Calculated properties

DFT-PBEsol run on CuAl (C2/m, #12), Co at the Cu position (Co_{Cu}), Cu 4i site having Al as its 1NN at 2.49 Å, cell setting with β = 125° (remark: not checked against measurements) finished: E_f − E_f,min for Co sites, Cu-rich limit bounded by zero native defect formation energy = 0.04 eV, E_f − E_f,min for Co sites, Al-rich limit bounded by zero native defect formation energy = 0.04 eV, E_f − E_f,min for Co sites at mid-range chemical potentials = 0.04 eV
DFT-r2SCAN run on RuSi (ruthenium monosilicide) (Pm-3m, #221), Co at the Ru position (Co_{Ru}) (remark: not checked against measurements; it's magnetic in only some functionals) finished: E_f − E_f,min for Co sites, Ru-rich limit bounded by zero native defect formation energy = 0.00 eV, E_f − E_f,min for Co sites, Si-rich limit bounded by zero native defect formation energy = 0.00 eV, E_f − E_f,min for Co sites at mid-range chemical potentials = 0.00 eV
DFT-r2SCAN run on Ni2Si (Pnma), Co on Ni's site, the 4c Ni site whose nearest neighbor is Si at 2.32 Å (remark: not checked against measurements) finished: E_f − E_f,min for Co sites, Ni-rich limit bounded by zero native defect formation energy = 0.28 eV, E_f − E_f,min for Co sites, Si-rich limit bounded by zero native defect formation energy = 0.09 eV, E_f − E_f,min for Co sites at mid-range chemical potentials = 0.09 eV
DFT-PBEsol run on TiSi₂ (titanium disilicide) (Fddd, #70), Co at the Ti position (Co_{Ti}), cell axes in order of increasing length a, b, c (remark: not checked against measurements) finished: E_f − E_f,min for Co sites, Ti-rich limit bounded by zero native defect formation energy = 1.07 eV, E_f − E_f,min for Co sites, Si-rich limit bounded by zero native defect formation energy = 0.00 eV, E_f − E_f,min for Co sites at mid-range chemical potentials = 0.00 eV
DFT-r2SCAN run on MoSi₂ (moly disilicide) (I4/mmm, #139), Co at the Mo position (Co_{Mo}) (remark: not checked against measurements; it's magnetic in only some functionals) finished: E_f − E_f,min for Co sites, Mo-rich limit bounded by zero native defect formation energy = 3.66 eV, E_f − E_f,min for Co sites, Si-rich limit bounded by zero native defect formation energy = 0.00 eV, E_f − E_f,min for Co sites at mid-range chemical potentials = 0.00 eV
RPBE run on Al3Ti (I4/mmm), Co on Al's site, the 4d Al site, D022 structure (remark: not checked against measurements; it's magnetic in only some functionals) finished: E_f − E_f,min for Co sites, Al-rich limit bounded by zero native defect formation energy = 1.67 eV, E_f − E_f,min for Co sites, Ti-rich limit bounded by zero native defect formation energy = 0.00 eV, E_f − E_f,min for Co sites at mid-range chemical potentials = 0.47 eV
DFT-PBEsol run on Mo₃Al (Pm-3n, #223), Co at the Al position (Co_{Al}) (remark: not checked against measurements) finished: E_f − E_f,min for Co sites, Mo-rich limit bounded by zero native defect formation energy = 0.00 eV, E_f − E_f,min for Co sites, Al-rich limit bounded by zero native defect formation energy = 1.31 eV, E_f − E_f,min for Co sites at mid-range chemical potentials = 0.00 eV